Computed values

diffusion of the interstitial O along the coincidence interface of C54 TiSi2(001) with Ti-terminated TiN(111), matched at 7:19 surface cells, rotated by 4.2°, TiN strained by -3.1% and -3.6%, with a the shortest axis and c the longest; r2SCAN meta-GGA (remark: this method missed its lab check; an idealized interface; the host has moments that may be an artifact; not relaxed in its magnetic state; the interface was relaxed in a higher electronic state); E_segr vs the same defect in bulk TiSi2 (<0 = bound) -2.77 eV
diffusion of the Ti vacancy along the coincidence interface of C54 TiSi2(001) with two sheets of graphene, matched at 1:4 surface cells, rotated by 0.1°, graphene strained by -2.8% and -3.4%, with a the shortest axis and c the longest; r2SCAN+rVV10 (remark: the same calculation in r2SCAN missed its lab check; an idealized interface; may depend on the cell's width); E_segr vs the same defect in bulk TiSi2 (<0 = bound) -2.39 eV
diffusion of the Ti vacancy along the coherent interface of C54 TiSi2(001) with O-terminated α-quartz SiO2(0001), 1:1 surface cell match, 0.1° rotation, SiO2 strained by -2.9% and -3.4%, a < b < c setting; DFT (PBEsol) (remark: the same calculation in r2SCAN missed its lab check; an idealized interface); E_segr vs the same defect in bulk TiSi2 (<0 = bound) -1.87 eV
diffusion of the pair of substitutional Ta and a vacancy on Ti sites along the (011) twin boundary in C54 TiSi2, cell setting with a < b < c; DFT (PBEsol) (remark: not checked against measurements); E_segr vs the same defect in bulk TiSi2 (<0 = bound) -0.28 eV